Computed values

| crystal | symmetry | method | result |
|---|---|---|---|
| V2B2O5 | Pna21 | r2SCAN+DMFT at 600 K, paramagnetic | largest instantaneous local magnetic moment along one axis from DMFT 2.98 Bohr magnetons; largest screened local moment along one axis from paramagnetic DMFT 2.91 Bohr magnetons; PM-phase electronic gap within DMFT 3.0 eV |
| V2SiO4 | Imma | PBEsol+DMFT at 600 K, paramagnetic | largest instantaneous local magnetic moment along one axis from DMFT 3.00 Bohr magnetons; largest screened local moment along one axis from paramagnetic DMFT 2.92 Bohr magnetons; PM-phase electronic gap within DMFT 2.6 eV |
| K2Co(SeO4)2·2H2O | P-1 | PBEsol+DMFT at 600 K, paramagnetic | largest instantaneous local magnetic moment along one axis from DMFT 2.90 Bohr magnetons; largest screened local moment along one axis from paramagnetic DMFT 2.90 Bohr magnetons; PM-phase electronic gap within DMFT 3.4 eV |
| NaSrNbVO6 | P21 | PBEsol+DMFT at 600 K, paramagnetic | largest instantaneous local magnetic moment along one axis from DMFT 1.57 Bohr magnetons; largest screened local moment along one axis from paramagnetic DMFT 0.96 Bohr magnetons; paramagnetic DMFT band gap 0.4 eV |
| FeSiP3O11 | R-3c | PBEsol+DMFT at 600 K, paramagnetic | largest instantaneous local magnetic moment along one axis from DMFT 4.76 Bohr magnetons; largest screened local moment along one axis from paramagnetic DMFT 4.74 Bohr magnetons; PM-phase electronic gap within DMFT 5.5 eV |
| monoclinic FeLi2SiO4 | P21/c | PBEsol+DMFT at 600 K, paramagnetic | largest instantaneous local magnetic moment along one axis from DMFT 3.88 Bohr magnetons; largest screened local moment along one axis from paramagnetic DMFT 3.86 Bohr magnetons; PM-phase electronic gap within DMFT 3.6 eV |
| Mo2Si2O7 | P21/c | r2SCAN+DMFT at 600 K, paramagnetic | largest instantaneous local magnetic moment along one axis from DMFT 2.51 Bohr magnetons; PM-phase electronic gap within DMFT 0.0 eV |
| MgFe4O5 (magnesium iron oxide) | C2221 | PBEsol+DMFT at 600 K, paramagnetic | largest instantaneous local magnetic moment along one axis from DMFT 3.87 Bohr magnetons; largest screened local moment along one axis from paramagnetic DMFT 3.85 Bohr magnetons; PM-phase electronic gap within DMFT 1.7 eV |